[r2SCAN meta-GGA] KCuF3 (Pm-3m), Cl substituting for F, 4.17% Cl: lattice constant a = 4.039 Å, mean distance from the doped site to its 2 nearest neighbours = 2.185 Å, change in volume per atom = 3.040 %
[r2SCAN meta-GGA] hexagonal Ca1 P4 Ru6 (#187), S substituting for P (9-fold site), 1/12 substitution: lattice constant a = 6.933 Å, lattice constant c = 3.678 Å, mean distance from the doped site to its 9 nearest neighbours = 2.434 Å, change in volume per atom = 0.014 %
[r2SCAN meta-GGA] triclinic Ni2 Sc1 Zn10 (#2): lattice constant a = 4.961 Å, lattice constant b = 6.530 Å, lattice constant c = 6.566 Å
[r2SCAN meta-GGA] tetragonal Mg3 Sn1 Zn2 (#123): lattice constant a = 3.273 Å, lattice constant c = 10.92 Å
[r2SCAN meta-GGA] vacancy-ordered double perovskite Rb2PtCl6: lattice constant a = 9.986 Å; vs experimental value: a = 9.9 Å (K2PtCl6 type (J1_1))
[r2SCAN meta-GGA] monoclinic Cu1 Ga1 O8 W2 (#15), F substituting for O (next to 1 Cu and 2 W), 1/32 substitution: lattice constant a = 9.219 Å, lattice constant b = 11.36 Å, lattice constant c = 4.945 Å, mean distance from the doped site to its 3 nearest neighbours = 2.163 Å, change in volume per atom = 0.645 %
[r2SCAN meta-GGA] monoclinic Ca7 Cu1 O12 Pt2 (#5), Cl substituting for O (site 3 of 6), 1/24 substitution: lattice constant a = 9.197 Å, lattice constant b = 9.495 Å, lattice constant c = 6.509 Å, mean distance from the doped site to its nearest neighbour = 2.314 Å, change in volume per atom = 2.907 %
[r2SCAN+rVV10] β-GaS (P63/mmc), V substituting for S, 1 in 16: lattice constant a = 3.578 Å, lattice constant c = 15.07 Å, mean distance from the doped site to its 3 nearest neighbours = 2.700 Å, change in volume per atom = -2.956 %